Calculated properties

tetragonal MoAl(100) slab [P4/nmm, no. 129], 9.6 Å film by GGA-PBEsol → surface energy 2.8 J m-2
ZnIn6P5As2 [C2], middle pair by r²SCAN → binding energy E_b of the defect pair (negative for attraction) 0.075 eV
tetragonal Rb2NiCl5 [I4mm, no. 107], Ba_Rb center, 1 in 8 by WC → net magnetic moment of the simulation cell (spin only) 5 μB, maximum site-projected spin moment 1.082 μB
trigonal Pt7Ni2(11-20) slab [P-31m, no. 162], 9.4 Å film by GGA-PBEsol → electron work function 5.5 eV
monoclinic Ag6ZnGa5(010) slab [C2/m, no. 12], 4.4 Å film by r²SCAN → mean distance to the closest neighbouring atom 2.768 Å, geometric slab thickness excluding atomic radii 3.146 Å, closest atom–atom distance 2.752 Å
trigonal Hf3NbS8 [P-3m1, no. 164], Br_S center (site 3 of 4), 1 in 24 by optB88-vdW (remark: doubtful: it includes the strain energy of another functional's geometry) → energy of substitution 0.5 eV
tetragonal ordered HgS0.5Te0.5(110) slab [I-42d, no. 122], 4.4 Å film by HSE → ionisation energy 5.7 eV
Li2NbO3 [C2/m], (010) surface, 8.8 Å film by GGA-PBEsol → conduction band minimum below the vacuum level 3.1 eV
FeNi9Zn2 [P4/mmm], neutral Ni vacancy (site 1 of 4), 48-atom cell, from the pure elements by MACE-MPA-0 (machine-learned potential) → defect formation enthalpy ΔH_f 1.7 eV
Ta5Mo4Co, thin film exposing the (110) face, about 9 Å thick by r²SCAN → electronic density of states near the Fermi level (within about 0.2 eV) 0.781 states/eV per atom
monoclinic Ba3MoO6 [C2/m, no. 12] by HSE → E_f -2.6 eV atom⁻¹
Na2TiNi2S4 [C2/m], (010) surface, 3.5 Å film by GGA-PBEsol (remark: doubtful: the gap is so narrow that the bands may be crossed or inverted) → calculated minimum direct band gap 0.148 eV
tetragonal Ag2Fe2Rh8AlGa3 [I4/mmm, no. 139] by GGA-PBEsol → E_f -0.4 eV atom⁻¹
Mg8La, thin film exposing the (110) face, about 14 Å thick ({100} on the underlying cubic axes), with Cd for the outermost Mg by HSE03+SOC → electronic density of states near the Fermi level (within about 0.2 eV) 0.467 states/eV per atom
ilmenite-type zinc metagermanate [R-3, no. 148], Co_Zn center, 12.5% Co by r²SCAN → calculated maximum bandgap in the neighbourhood of the Fermi energy 1.669 eV, calculated electronic gap between occupied and empty levels 1.669 eV
hexagonal RbZnP(11-20) slab [P6_3/mmc, no. 194], 4.1 Å film by HISS → calculated band gap E_g 2.0 eV